Simulation summary

Hf3N4Ti3 [R32] by DFT (PBEsol) => formation energy -1.60 eV per atom
S5TaV [Amm2] by vdW-DF-cx => formation energy -0.69 eV per atom
AsCd2Cl [P3m1] by DFT (PBE) => formation energy -0.40 eV per atom
Ga3N6Sc2Y [Pm] by MACE-MPA-0 (machine-learned potential) => formation energy -0.91 eV per atom
HfPtSe6Zr [P3m1] by PBE+D3(BJ) => formation energy -1.01 eV per atom
AsB2In2P3 [Pm] by PET-OMat-S (machine-learned potential) => formation energy 0.22 eV per atom
Y2CdZrO6 [P21/c] by DFT (PBE) => formation energy -2.93 eV per atom
ReSeTe [P63mc] by PBE+D3(BJ) => formation energy 0.07 eV per atom
Ca3SSi [P3m1] by DFT (r2SCAN) => formation energy -0.95 eV per atom
MgMnSSe [Pmm2] by DFT-LDA (remark: not the ground state) => formation energy -0.82 eV per atom
Hf3O8Zr [P-1], P-1 ordering, 41% unlike pairs by MACE-MPA-0 (machine-learned potential) => formation energy -3.68 eV per atom
LiO2Sb [P4mm] by DFT (PBE) (remark: doubtful: it includes the strain energy of another functional's geometry) => formation energy -1.49 eV per atom
OSTi [P3m1] by rev-vdW-DF2 => formation energy -2.26 eV per atom
Hg2MgO3 [Cmc21] by DFT (PBE) => formation energy -0.99 eV per atom
O6PbSr2Zr [P4/mmm] by DFT-LDA => formation energy -2.93 eV per atom
GeS3Sn4Te2 [R3m] by DFT (PBE) => formation energy -0.29 eV per atom
CdO2Zn [P3m1] by SevenNet-l3i5 (machine-learned potential) => formation energy -1.18 eV per atom
Ga8GdRu4 [I4/mmm] by PET-OMat-S (machine-learned potential) => formation energy -0.34 eV per atom
GeSi [Cm] by DFT (PBEsol) => formation energy 0.01 eV per atom
Cd4HfO8Sn [P2/m] by DFT (PBE) => formation energy -1.70 eV per atom
CuF [F-43m] by DFT (PBEsol) => formation energy -0.70 eV per atom
BiCdSbSn [R3m] by PET-OMAD-S (machine-learned potential) => formation energy 0.05 eV per atom
Ge2I3S2Sb [Cmcm] by DFT-LDA (remark: doubtful: it includes the strain energy of another functional's geometry) => formation energy -0.48 eV per atom
Li2Ti [P63/mmc] by SevenNet-0 (machine-learned potential) => formation energy 0.29 eV per atom